Simulation summary

MgZrN2 [Pnma], holes; r2SCAN + SOC; thermoelectric power (TEP) at 600 K with doping of 1e+18 per cubic centimetre: 545 μV/K; thermoelectric power (TEP) at 600 K with doping of 1e+19 per cubic centimetre: 349 μV/K; thermoelectric power (TEP) at 600 K with doping of 1e+20 per cubic centimetre: 167 μV/K; thermoelectric power (TEP) at 600 K with doping of 1e+21 per cubic centimetre: 64 μV/K
TiGe2O6 [C2/c, No. 15], p-type carriers; r2SCAN + SOC; thermoelectric power (TEP) at 600 K with doping of 1e+18 per cubic centimetre: 767 μV/K; thermoelectric power (TEP) at 600 K with doping of 1e+19 per cubic centimetre: 569 μV/K; thermoelectric power (TEP) at 600 K with doping of 1e+20 per cubic centimetre: 371 μV/K; thermoelectric power (TEP) at 600 K with doping of 1e+21 per cubic centimetre: 179 μV/K
SrYCuSe2S [Cmcm, No. 63], p-type carriers; r2SCAN + SOC; thermoelectric power (TEP) at 600 K with doping of 1e+18 per cubic centimetre: 632 μV/K; thermoelectric power (TEP) at 600 K with doping of 1e+19 per cubic centimetre: 435 μV/K; thermoelectric power (TEP) at 600 K with doping of 1e+20 per cubic centimetre: 252 μV/K; thermoelectric power (TEP) at 600 K with doping of 1e+21 per cubic centimetre: 113 μV/K
Cs2RbYF6 [Fm-3m, No. 225], p-type carriers; HSE06 + SOC; thermoelectric power (TEP) at 600 K with doping of 1e+18 per cubic centimetre: 896 μV/K; thermoelectric power (TEP) at 600 K with doping of 1e+19 per cubic centimetre: 698 μV/K; thermoelectric power (TEP) at 600 K with doping of 1e+20 per cubic centimetre: 499 μV/K; thermoelectric power (TEP) at 600 K with doping of 1e+21 per cubic centimetre: 302 μV/K
hexagonal antiperovskite Ba3SbN [P63/mmc], electrons; HSE06 + SOC; thermoelectric power (TEP) at 600 K with doping of 1e+18 per cubic centimetre: -547 μV/K; thermoelectric power (TEP) at 600 K with doping of 1e+19 per cubic centimetre: -352 μV/K; thermoelectric power (TEP) at 600 K with doping of 1e+20 per cubic centimetre: -176 μV/K; thermoelectric power (TEP) at 600 K with doping of 1e+21 per cubic centimetre: -87 μV/K
Sb2S3 [P-1], electrons; HSE06 + SOC; thermoelectric power (TEP) at 600 K with doping of 1e+18 per cubic centimetre: -559 μV/K; thermoelectric power (TEP) at 600 K with doping of 1e+19 per cubic centimetre: -362 μV/K; thermoelectric power (TEP) at 600 K with doping of 1e+20 per cubic centimetre: -181 μV/K; thermoelectric power (TEP) at 600 K with doping of 1e+21 per cubic centimetre: -60 μV/K
SrZn(CO3)2 [R-3, No. 148], p-type carriers; r2SCAN + SOC; thermoelectric power (TEP) at 600 K with doping of 1e+18 per cubic centimetre: 819 μV/K; thermoelectric power (TEP) at 600 K with doping of 1e+19 per cubic centimetre: 620 μV/K; thermoelectric power (TEP) at 600 K with doping of 1e+20 per cubic centimetre: 422 μV/K; thermoelectric power (TEP) at 600 K with doping of 1e+21 per cubic centimetre: 227 μV/K
AgZnInF6 [P-31c], electrons; r2SCAN + SOC; thermoelectric power (TEP) at 600 K with doping of 1e+18 per cubic centimetre: -491 μV/K; thermoelectric power (TEP) at 600 K with doping of 1e+19 per cubic centimetre: -295 μV/K; thermoelectric power (TEP) at 600 K with doping of 1e+20 per cubic centimetre: -125 μV/K
CuMgVO4 [Cmcm, No. 63], mobile electrons; HSE06 + SOC (remark: The electrons are so heavy that they may hop rather than move in bands, which the calculation assumes); thermoelectric power (TEP) at 600 K with doping of 1e+18 per cubic centimetre: -811 μV/K; thermoelectric power (TEP) at 600 K with doping of 1e+19 per cubic centimetre: -612 μV/K; thermoelectric power (TEP) at 600 K with doping of 1e+20 per cubic centimetre: -414 μV/K; thermoelectric power (TEP) at 600 K with doping of 1e+21 per cubic centimetre: -219 μV/K
SrCu2F8 [I422], holes; r2SCAN + SOC (remark: The holes are so heavy that they may hop rather than move in bands, which the calculation assumes); thermoelectric power (TEP) at 600 K with doping of 1e+18 per cubic centimetre: 841 μV/K; thermoelectric power (TEP) at 600 K with doping of 1e+19 per cubic centimetre: 642 μV/K; thermoelectric power (TEP) at 600 K with doping of 1e+20 per cubic centimetre: 444 μV/K; thermoelectric power (TEP) at 600 K with doping of 1e+21 per cubic centimetre: 246 μV/K
CoGa3 [P4_2/mnm, No. 136], mobile electrons; r2SCAN + SOC (remark: The undoped crystal's own electrons and holes change the coefficient by 10 μV/K or more up to 10²¹ per cm³ at 300 K, up to 10²¹ at 600 K and up to 10²¹ at 900 K, and the second set's often at heavier doping and lower temperature too. Those values hang on the overlap, and on giving electrons and holes the same relaxation time); thermoelectric power (TEP) at 600 K with doping of 1e+18 per cubic centimetre: -16 μV/K; thermoelectric power (TEP) at 600 K with doping of 1e+19 per cubic centimetre: -16 μV/K; thermoelectric power (TEP) at 600 K with doping of 1e+20 per cubic centimetre: -15 μV/K; thermoelectric power (TEP) at 600 K with doping of 1e+21 per cubic centimetre: -18 μV/K
HoCuPb [P63mc], electrons; hybrid DFT (HSE06); thermoelectric power (TEP) at 600 K with doping of 1e+18 per cubic centimetre: -19 μV/K; thermoelectric power (TEP) at 600 K with doping of 1e+19 per cubic centimetre: -19 μV/K; thermoelectric power (TEP) at 600 K with doping of 1e+20 per cubic centimetre: -20 μV/K; thermoelectric power (TEP) at 600 K with doping of 1e+21 per cubic centimetre: -21 μV/K
barium hydroxide (Ba(OH)2) [P2_1/c, No. 14], p-type carriers; HSE06 + SOC (remark: The holes are so heavy that they may hop rather than move in bands, which the calculation assumes); thermoelectric power (TEP) at 600 K with doping of 1e+18 per cubic centimetre: 758 μV/K; thermoelectric power (TEP) at 600 K with doping of 1e+19 per cubic centimetre: 560 μV/K; thermoelectric power (TEP) at 600 K with doping of 1e+20 per cubic centimetre: 362 μV/K; thermoelectric power (TEP) at 600 K with doping of 1e+21 per cubic centimetre: 173 μV/K
SrBe3O4 [P-62c, No. 190], p-type carriers; HSE06 + SOC; thermoelectric power (TEP) at 600 K with doping of 1e+18 per cubic centimetre: 760 μV/K; thermoelectric power (TEP) at 600 K with doping of 1e+19 per cubic centimetre: 562 μV/K; thermoelectric power (TEP) at 600 K with doping of 1e+20 per cubic centimetre: 366 μV/K; thermoelectric power (TEP) at 600 K with doping of 1e+21 per cubic centimetre: 187 μV/K
Mg4P6ON12 [I-43m, No. 217], mobile electrons; r2SCAN + SOC; thermoelectric power (TEP) at 600 K with doping of 1e+18 per cubic centimetre: -522 μV/K; thermoelectric power (TEP) at 600 K with doping of 1e+19 per cubic centimetre: -326 μV/K; thermoelectric power (TEP) at 600 K with doping of 1e+20 per cubic centimetre: -147 μV/K; thermoelectric power (TEP) at 600 K with doping of 1e+21 per cubic centimetre: -41 μV/K
YWN3 [P21/m], holes; HSE06 + SOC; thermoelectric power (TEP) at 600 K with doping of 1e+18 per cubic centimetre: 715 μV/K; thermoelectric power (TEP) at 600 K with doping of 1e+19 per cubic centimetre: 517 μV/K; thermoelectric power (TEP) at 600 K with doping of 1e+20 per cubic centimetre: 322 μV/K; thermoelectric power (TEP) at 600 K with doping of 1e+21 per cubic centimetre: 141 μV/K
beta-zinc diphosphide [P2_1/c, No. 14], mobile electrons; HSE06 + SOC; thermoelectric power (TEP) at 600 K with doping of 1e+18 per cubic centimetre: -598 μV/K; thermoelectric power (TEP) at 600 K with doping of 1e+19 per cubic centimetre: -404 μV/K; thermoelectric power (TEP) at 600 K with doping of 1e+20 per cubic centimetre: -231 μV/K; thermoelectric power (TEP) at 600 K with doping of 1e+21 per cubic centimetre: -78 μV/K
Cu3ScS3 [R-3, No. 148], mobile electrons; r2SCAN + SOC (remark: The undoped crystal's own electrons and holes change the coefficient by 10 μV/K or more up to 10¹⁸ per cm³ at 900 K, and the second set's often at heavier doping and lower temperature too. Those values hang on the gap, and on giving electrons and holes the same relaxation time. r2SCAN usually makes a gap too narrow. HSE06 gives these bands a gap of 1.95 eV); thermoelectric power (TEP) at 600 K with doping of 1e+18 per cubic centimetre: -721 μV/K; thermoelectric power (TEP) at 600 K with doping of 1e+19 per cubic centimetre: -523 μV/K; thermoelectric power (TEP) at 600 K with doping of 1e+20 per cubic centimetre: -326 μV/K; thermoelectric power (TEP) at 600 K with doping of 1e+21 per cubic centimetre: -145 μV/K
delafossite AgScO2, p-type carriers; r2SCAN + SOC; thermoelectric power (TEP) at 600 K with doping of 1e+18 per cubic centimetre: 780 μV/K; thermoelectric power (TEP) at 600 K with doping of 1e+19 per cubic centimetre: 582 μV/K; thermoelectric power (TEP) at 600 K with doping of 1e+20 per cubic centimetre: 385 μV/K; thermoelectric power (TEP) at 600 K with doping of 1e+21 per cubic centimetre: 199 μV/K
silver nitrite (AgNO2) [Imm2, No. 44], p-type carriers; HSE06 + SOC; thermoelectric power (TEP) at 600 K with doping of 1e+18 per cubic centimetre: 743 μV/K; thermoelectric power (TEP) at 600 K with doping of 1e+19 per cubic centimetre: 545 μV/K; thermoelectric power (TEP) at 600 K with doping of 1e+20 per cubic centimetre: 349 μV/K; thermoelectric power (TEP) at 600 K with doping of 1e+21 per cubic centimetre: 172 μV/K
FeGeS [P2_1/c, No. 14], mobile electrons; r2SCAN + SOC (remark: The undoped crystal's own electrons and holes change the coefficient by 10 μV/K or more up to 10¹⁹ per cm³ at 600 K and up to 10²⁰ at 900 K, and the second set's often at heavier doping and lower temperature too. Those values hang on the gap, and on giving electrons and holes the same relaxation time. r2SCAN usually makes a gap too narrow); thermoelectric power (TEP) at 600 K with doping of 1e+18 per cubic centimetre: -251 μV/K; thermoelectric power (TEP) at 600 K with doping of 1e+19 per cubic centimetre: -421 μV/K; thermoelectric power (TEP) at 600 K with doping of 1e+20 per cubic centimetre: -320 μV/K; thermoelectric power (TEP) at 600 K with doping of 1e+21 per cubic centimetre: -141 μV/K
digallium pentatelluride (Ga2Te5) [Cc, No. 9], p-type carriers; r2SCAN + SOC (remark: The undoped crystal's own electrons and holes change the coefficient by 10 μV/K or more up to 10¹⁹ per cm³ at 900 K, and the second set's often at heavier doping and lower temperature too. Those values hang on the gap, and on giving electrons and holes the same relaxation time. r2SCAN usually makes a gap too narrow. HSE06 gives these bands a gap of 1.11 eV); thermoelectric power (TEP) at 600 K with doping of 1e+18 per cubic centimetre: 672 μV/K; thermoelectric power (TEP) at 600 K with doping of 1e+19 per cubic centimetre: 478 μV/K; thermoelectric power (TEP) at 600 K with doping of 1e+20 per cubic centimetre: 284 μV/K; thermoelectric power (TEP) at 600 K with doping of 1e+21 per cubic centimetre: 99 μV/K
shirokshinite (K0.5Na0.5MgSi2O5F), mobile electrons; HSE06 + SOC; thermoelectric power (TEP) at 600 K with doping of 1e+18 per cubic centimetre: -494 μV/K; thermoelectric power (TEP) at 600 K with doping of 1e+19 per cubic centimetre: -298 μV/K; thermoelectric power (TEP) at 600 K with doping of 1e+20 per cubic centimetre: -124 μV/K
strontium pyrophosphate (Sr2P2O7) [Pnma, No. 62], mobile electrons; r2SCAN + SOC; thermoelectric power (TEP) at 600 K with doping of 1e+18 per cubic centimetre: -500 μV/K; thermoelectric power (TEP) at 600 K with doping of 1e+19 per cubic centimetre: -304 μV/K; thermoelectric power (TEP) at 600 K with doping of 1e+20 per cubic centimetre: -129 μV/K